Simulation summary

monoclinic hafnium oxide, Lu at the Hf position next to Sc at the Hf position, charge -1, spin 1/2, about C1 symmetry, nucleus: O with 1 Sc at 2.10 Å, 1 Hf at 2.20 Å and 1 Lu at 2.24 Å, with the most spin
functional: HSE06
remark: this charge is never the stable one
smallest-magnitude principal value of the ¹⁷O hyperfine tensor: 80.9 MHz
¹⁷O HFC principal value Aii (second largest in magnitude): 81.8 MHz
largest-magnitude principal value of the ¹⁷O hyperfine tensor: -291 MHz
core correction A1c to the ¹⁷O Fermi-contact hyperfine coupling: 105 MHz

the reaction CH3OH* → CH3O* + H* on Rh(111) precovered with 2.5 Me-amd per nm², 1.57 nm² cell, Me-amd: N,N'-dimethylacetamidinate
functional: harmonic transition-state theory on rev-vdW-DF2
remark: this method missed its lab check on clean surfaces' barriers
200 °C forward rate constant, log10(k/s⁻¹): 5.4
300 °C forward rate constant, log10(k/s⁻¹): 6.4
400 °C forward rate constant, log10(k/s⁻¹): 7.2
common logarithm of the rate constant of the back reaction in s⁻¹ per site, at 300 °C and unit coverages: 6.7

Re on Ti's site in amorphous Ti38B25N37, mean over sites
functional: r²SCAN
remark: not checked against measurements; a learned potential made the glass; sites were chosen for an easy hop of the host's atom
solute–vacancy binding energy for an adjacent Ti vacancy (positive = attraction): -0.17 eV

Al→Ru substitution (Al in place of Ru) at the Σ3 (112)[1-10] symmetric tilt GB in CsCl-structure RuAl, substituting on the most compressed Ru site, one antisite atom per 0.87 nm²
functional: r²SCAN
remark: not checked against measurements; the host has moments that may be an artifact
segregation energy relative to a substitutional site in bulk RuAl (negative = favorable segregation): 0.43 eV

intermediate of the gas-phase protolysis Ti(CH3)2Cp2 + HI → Ti(CH3)Cp2I + CH4, total spin 0, its only reacting bonds being the reactant-side Ti-C and the product-side H-C
functional: PW6B95-D3(BJ)//ωB97X-D3(BJ)
remark: not checked against measurements
298 K enthalpy referenced to the isolated reactants: -54.7 kJ/mol

clean h-La2O3(0001) surface, ordered monolayer of the amine C6H7N (R-NH2 → RNH2*, R = phenyl), grafting density 3.74 molecules/nm², 2 per simulation cell
functional: optB88-vdW on rev-vdW-DF2 geometries
remark: not checked against measurements
energy of reaction per attached molecule starting from the unfunctionalised substrate and the gas (negative if downhill): -1.19 eV

near-interfacial O_i defect in an a-HfO2/a-Al2O3 stack, in amorphous Al2O3, 5.5 Å away from interface 1, relaxed coordination 1 × Al + 1 × O in charge state +1 and 3 × Al in charge state -2
functional: HSE06
remark: one site in one model; not converged with the cell's size; this method missed its lab check
trap energy ET − EV for the 0/-2 transition, with respect to the a-HfO2 valence band: 1.72 eV
E_CBM(a-HfO2) − ε(0/-2): 3.83 eV
trap energy ET − EV for the 0/-2 transition, with respect to the a-Al2O3 valence band: 1.66 eV
E_CBM(a-Al2O3) − ε(0/-2): 3.77 eV

reduced-density amorphous InGaZnO4 (ρ = 4.75 g cm⁻³), O atom (neighbours Ga at 1.82 Å (which has 4 O), Ga at 1.85 Å (4 O), In at 2.15 Å (5 O); 3.75 Å from the defect) at an O vacancy (charge +2; the missing O was bonded to 1 In, 1 Ga and 2 Zn; nearest metals Zn at 1.9 Å, Ga at 2.2 Å, In at 2.6 Å, Zn at 2.7 Å and Zn at 3.0 Å)
functional: r²SCAN with half a core hole
remark: such values missed their lab check; a learned potential made the glass; includes a lasting rearrangement of the glass
oxygen K-edge absorption threshold shift ΔE relative to the same atom in the absence of the defect: -0.53 eV
O K-edge XAS centroid shift vs. the same atom in the defect-free structure: 0.37 eV

bilayer of GaSe-type GaInS2 (S-Ga-In-S from the bottom) on SnS2 sliding from AbC AccA to AbC BaaB stacking, stacking order: bottom → top, anions: uppercase, in-plane lattices: strained to match
functional: r²SCAN+rVV10
remark: not checked against measurements
interlayer binding energy (in AbC AccA stacking): 15.26 meV/Å²
ΔEs per unit cell, starting from AbC AccA stacking: 17.11 meV per unit cell
ΔE/A for sliding out of AbC AccA stacking: 1.457 meV/Å²
sliding barrier per unit cell out of AbC BaaB stacking: 14.10 meV per unit cell

amorphous InGaZnO_x (In/Ga/Zn molar ratio 2/1/3), O atom (of a hydroxyl; neighbours Zn at 2.01 Å (which has 4 O), Zn at 2.02 Å (4 O), Zn at 2.04 Å (4 O); H at 0.979 Å; 0.98 Å from the defect) at interstitial H (charge +1; as a hydroxyl; nearest metals Zn at 2.5 Å, Zn at 2.5 Å, In at 2.7 Å, Zn at 2.7 Å and In at 3.0 Å), 1 eV smearing, energy calibration from the experimental ZnO peak position
functional: r²SCAN with half a core hole
remark: such values missed their lab check; a learned potential made the glass
O K-edge onset energy (σ = 0.25 Mb): 534.29 eV
E_centroid (O K-edge XAS, 528–548 eV): 540.14 eV
energy of the 1st of 2 peaks in the oxygen K-edge X-ray absorption spectrum: 539.0 eV
position of the 2nd of 2 oxygen K-edge absorption peaks: 541.8 eV

amorphous In-Zn oxide (In:Zn = 5:1), O atom (bonded to 3 In at 2.07 to 2.14 Å), defect-free, quenched sample 7
functional: r²SCAN
remark: such values missed their lab check; a learned potential made the glass
NQCC C_Q for ¹⁷O: 3.78 MHz
EFG asymmetry parameter η: 0.62

Ga-Zn-O in the amorphous phase (Ga:Zn at. ratio 1:2), Zn atom (bonded to 3 O; to 4 O without the defect; 2.36 Å from the defect) at an O vacancy (charge 0; the missing O was bonded to 3 Ga and 1 Zn; nearest metals Ga at 1.6 Å, Ga at 1.7 Å, Ga at 2.1 Å, Zn at 2.4 Å and Ga at 3.1 Å)
functional: LAK on r²SCAN geometries
remark: such values missed their lab check; a learned potential made the glass
⁶⁷Zn quadrupole coupling constant (C_Q): 49.4 MHz

rocksalt magnesium oxide, B at the Mg position, M_tot = 0 μ_B at q = +1, M_tot = 1 μ_B at q = 0
functional: r²SCAN
remark: this method missed its lab check
donor level (+1/0) above Ev: 4.74 eV
donor level (+1/0) below Ec: 0.95 eV

hexagonal Pd2Si (palladium silicide) in No. 189, vacancy-mediated migration of Pt, substituting for Pd, as a complex with a vacant Pd site
functional: PBEsol on r²SCAN geometries
remark: the same calculation in r2SCAN missed its lab check
Q at fixed vacancy concentration: 1.21 eV

Ga2O3 in the amorphous state, Ga atom (with a share of the trapped electrons; neighbours O at 1.81, 1.92 and 1.95 Å; nearest metal Ga at 2.45 Å; 4.79 Å from the defect) at interstitial H (charge -1; as a hydroxyl; nearest metals Ga at 2.4 Å, Ga at 2.5 Å, Ga at 2.7 Å, Ga at 2.9 Å and Ga at 3.2 Å)
functional: HSE06 ΔSCF on r²SCAN geometries
remark: not checked against measurements; a learned potential made the glass; metals trap two of the electrons; includes a lasting rearrangement of the glass; without the cell's charged background, about 0.2 eV higher per unit of positive charge
gallium 2p core-level binding energy minus its mean value in the film without defects: -0.93 eV

c-silicon, substitutional S next to the Ni interstitial, charge 0, atom: Ni with 1 S at 2.17 Å and 5 Si at 2.29 to 2.60 Å, part of the defect
functional: r²SCAN ΔSCF
remark: such values missed their lab check, which had only other elements; one k-point can split like atoms by about 0.3 eV
Ni 2p XPS chemical shift vs. interstitial Ni (q = 0): 0.30 eV
initial-state term of ΔEB(Ni 2p) (reference: interstitial Ni, defect charge 0): 0.54 eV
final-state component of the Ni 2p CLS (vs. Ni_i with q = 0): -0.24 eV